DFT results

Q: What does DFT (r2SCAN) give for LaYNiCu in F4̄3m?
A: The absorption of a small sphere in water (400 to 700 nm) is 19 μm²/μm³ and the absorption of a small sphere in water (700 to 1350 nm) is 8.8 μm²/μm³.

Task: estimate the DFT (r2SCAN) result for Zr₂Cu₂Sn in Cmmm.
Answer: absorption of a small sphere in water (400 to 700 nm) 15 μm²/μm³ and absorption of a small sphere in water (700 to 1350 nm) 5.2 μm²/μm³

Task: estimate the DFT (r2SCAN) result for Ca4AuGe3 in Pmm2.
Answer: absorption of a small sphere in water (400 to 700 nm) 16 μm²/μm³ and absorption of a small sphere in water (700 to 1350 nm) 7.3 μm²/μm³

Task: estimate the DFT (r2SCAN) result for CaPt₆B₃ in Cm.
Answer: absorption of a small sphere in water (400 to 700 nm) 16 μm²/μm³ and absorption of a small sphere in water (700 to 1350 nm) 4.3 μm²/μm³

Task: estimate the DFT (r2SCAN) result for Hf₄ON in P2₁/c.
Answer: absorption of a small sphere in water (400 to 700 nm) 17 μm²/μm³ and absorption of a small sphere in water (700 to 1350 nm) 6.5 μm²/μm³

Task: estimate the DFT (r2SCAN) result for La₂Ir₄AlSi₃ in P4̄m2.
Answer: absorption of a small sphere in water (400 to 700 nm) 16 μm²/μm³ and absorption of a small sphere in water (700 to 1350 nm) 5.9 μm²/μm³

Task: estimate the DFT (r2SCAN) result for CaRu₄P₁₂ skutterudite.
Answer: absorption of a small sphere in water (400 to 700 nm) 4.4 μm²/μm³ and absorption of a small sphere in water (700 to 1350 nm) 5.2 μm²/μm³

Task: estimate the DFT (r2SCAN) result for HfBi in P2₁3.
Answer: absorption of a small sphere in water (400 to 700 nm) 10 μm²/μm³ and absorption of a small sphere in water (700 to 1350 nm) 4.9 μm²/μm³

Q: What does DFT (r2SCAN) give for Ti₈Al₄C₃O in P3̄m1?
A: The absorption of a small sphere in water (400 to 700 nm) is 14 μm²/μm³ and the absorption of a small sphere in water (700 to 1350 nm) is 6.1 μm²/μm³.

Q: What does DFT (r2SCAN) give for NbWB2 in Amm2?
A: The absorption of a small sphere in water (400 to 700 nm) is 15 μm²/μm³ and the absorption of a small sphere in water (700 to 1350 nm) is 4.8 μm²/μm³.

Q: What does r2SCAN+rVV10 give for PtTe2 in P-3m1?
A: The absorption of a small sphere in water (400 to 700 nm) is 14 μm²/μm³ and the absorption of a small sphere in water (700 to 1350 nm) is 4.1 μm²/μm³.

Task: estimate the DFT (r2SCAN) result for BaNiAgP in P4/nmm.
Answer: absorption of a small sphere in water (400 to 700 nm) 29 μm²/μm³ and absorption of a small sphere in water (700 to 1350 nm) 8.3 μm²/μm³